InGaZnO4 (P2/m), interstitial N, Ga and Zn ordered in rows, charge +3, C1 symmetry, local vibrational mode: the highest of 3 found about its light atoms, mainly a stretch of O-N / r²SCAN (remark: further local modes may be missing) / kinetic energy distribution (KED) fraction for the N atom in the defect 0.58 / fractional contribution to the kinetic energy of the mode from one oxygen atom located 1.25 Å from the defect nitrogen 0.39 / fractional contribution to the kinetic energy of the mode from one oxygen atom located 1.28 Å from the defect nitrogen 0.02
zinc-blende AlAs (F-43m), interstitial H, charge +1, Cs but nearly C3v symmetry, local vibrational mode: the 2nd highest of 6 / r²SCAN (remark: may lie within the host's longitudinal optical band) / fractional contribution to the kinetic energy of the mode from one aluminum atom located 1.82 Å from the defect hydrogen 0.30 / modal KE fraction (nearby Al, higher value of 2) 0.13 / kinetic energy distribution (KED) fraction for the H atom in the defect 0.12 / mode kinetic energy fraction on the smaller contributor of 2 nearby Al atoms 0.09
alpha-quartz SiO2 (P3221), C on Si's site next to N on O's site, charge -1, C1 symmetry, local vibrational mode: the 3rd highest of 4, in a phonon gap / r²SCAN (remark: the structure may be metastable in r2SCAN) / fractional contribution to the kinetic energy of the mode from one oxygen atom located 1.49 Å from the defect carbon 0.41 / fraction of the mode's kinetic energy on a nearby Si atom 0.25 / kinetic energy distribution (KED) fraction for the C atom in the defect 0.10 / fractional contribution to the kinetic energy of the mode from one oxygen atom located 1.46 Å from the defect carbon 0.05 / kinetic energy distribution (KED) fraction for the N atom in the defect 0.05 / fractional contribution to the kinetic energy of the mode from one oxygen atom located 1.45 Å from the defect carbon 0.03
α-Al2O3 (R-3c), Y–C defect pair (YAl–CAl), charge +1, C1 symmetry, local vibrational mode: the highest of 3 / r²SCAN / kinetic energy distribution (KED) fraction for the C atom in the defect 0.75 / mode kinetic energy fraction on O at 1.29 Å from the defect C atom (higher value of 2 such neighbors) 0.13 / fractional contribution to the mode's kinetic energy from the smaller contributor of 2 oxygen atoms 1.29 Å from the defect's carbon 0.09 / angle between the c axis and the displacement of the defect C atom 89 °
Si-I, B in an interstitial position (B(i)), charge +1, C3v symmetry, local vibrational mode: the only one / r²SCAN / kinetic energy distribution (KED) fraction for the B atom in the defect 0.85 / squared amplitude of the normalized mass-weighted eigenvector on a Si atom 2.02 Å from the defect B 0.10 / squared amplitude of the normalized mass-weighted eigenvector on a Si atom 2.10 Å from the defect B 0.05 / vibration angle of the defect's B atom from a ⟨111⟩ direction 0 °
wurtzite GaN, substitutional Si impurity at the Ga site (SiGa), charge +1, C3v symmetry, local vibrational mode: the 2nd highest of 5, mostly of atoms other than the defect's Si / r²SCAN (remark: may lie within the host's longitudinal optical band) / kinetic energy distribution (KED) fraction for the most strongly contributing of 3 N atoms located 1.78 Å from the defect Si 0.41 / mode kinetic energy fraction on N at 1.78 Å from the defect Si atom (2nd highest value among 3 such neighbors) 0.18 / kinetic energy distribution (KED) fraction for the 3rd most contributing of 3 N atoms located 1.78 Å from the defect Si 0.17 / kinetic energy distribution (KED) fraction for the Si atom in the defect 0.08
monoclinic ZrO2 (P2_1/c), C–C defect pair (CO–CO), charge +4, at a 3-fold site of O, C1 symmetry, local vibrational mode: the 2nd highest of 3 / r²SCAN / fraction of the mode's kinetic energy on the other of the two defect C atoms 0.72 / fractional contribution to the kinetic energy of the mode from one oxygen atom located 1.37 Å from the defect carbon 0.14 / fractional contribution to the kinetic energy of the mode from one oxygen atom located 1.38 Å from the defect carbon 0.10
β-Si3N4, Ti–B defect pair (TiSi–BSi), charge -1, Cs symmetry, local vibrational mode: the 3rd highest of 3, mostly of atoms other than the defect's B, in a phonon gap / r²SCAN (remark: may lie within the host's longitudinal optical band) / mode kinetic energy fraction on the smaller contributor of 2 nearby Si atoms 0.03
wurtzite AlN, H–C defect pair (H(i)–C(N)), charge 0, Cs symmetry, local vibrational mode: the only one, mainly a stretch of C-H / r²SCAN / kinetic energy distribution (KED) fraction for the H atom in the defect 0.92 / kinetic energy distribution (KED) fraction for the C atom in the defect 0.08 / angle between the c axis and the displacement of the defect H atom 70 °
2H-MoS2 (P6_3/mmc), H–Cl defect pair (H(i)–Cl(S)), 2H polytype, at the measured lattice, charge 0, Cs symmetry, local vibrational mode: the 5th highest of 5, mostly of atoms other than the defect's H, in a phonon gap / r²SCAN / squared amplitude of the normalized mass-weighted eigenvector on a Cl atom 1.86 Å from the defect H 0.62 / squared amplitude of the normalized mass-weighted eigenvector on a Mo atom 1.62 Å from the defect H 0.07
monoclinic HfO2, O–O defect pair (O(i)–O(i)), charge -2, C1 symmetry, local vibrational mode: the only one, mainly a stretch of O-O / r²SCAN / fractional contribution of one of the defect's two oxygen atoms to the kinetic energy of the mode 0.50 / fraction of the mode's kinetic energy on the other of the two defect O atoms 0.47
4H-SiC, H–Mg defect pair (H(i)–Mg(Si)), 4H polytype, charge -1, Cs symmetry, local vibrational mode: the 3rd highest of 3, a bend or wag of H across its bond to C, in a phonon gap / r²SCAN / kinetic energy distribution (KED) fraction for the H atom in the defect 0.43 / fraction of the mode's kinetic energy on a nearby C atom 0.07 / angle between the c axis and the displacement of the defect H atom 90 °